First-principles data

With DFT (PBEsol), we obtain for S_Cl (site 2 of 4) in Sc₅CCl₈ [C2/m] (1 of 16 replaced) a density of electronic states g(E) within roughly 0.4 eV on either side of the Fermi level of 0.345 states/eV per atom.

With r2SCAN meta-GGA, we obtain for Ti₄Ta₃VN₄ [I4mm] a ΔH_f of -1.24 eV per atom.